{"compound": "orthorhombic SrGa2Se4", "space_group": "No. 66", "method": "the study of doping limits (r²SCAN+rVV10, against HSE06's band edges)", "p-type doping limit above the valence-band top [eV]": 0.25, "n-type doping limit below the conduction-band bottom [eV]": 0.18, "higher doping limit [eV]": 0.25}
{"compound": "orthorhombic Hg2SiO4", "space_group": "No. 70", "method": "the study of doping limits (r²SCAN+rVV10, against HSE06's band edges)", "p-type doping limit above the valence-band top [eV]": 0.51, "n-type doping limit below the conduction-band bottom [eV]": -0.24}
{"compound": "monoclinic InGa5S6", "space_group": "No. 8", "method": "the study of doping limits (r²SCAN+rVV10, against HSE06's band edges)", "p-type doping limit above the valence-band top [eV]": -0.22, "n-type doping limit below the conduction-band bottom [eV]": 0.14, "higher doping limit [eV]": 0.14}
{"compound": "rhombohedral Zn2GeO4", "method": "the study of doping limits (r²SCAN, against HSE06's band edges)", "p-type doping limit above the valence-band top [eV]": 1.37}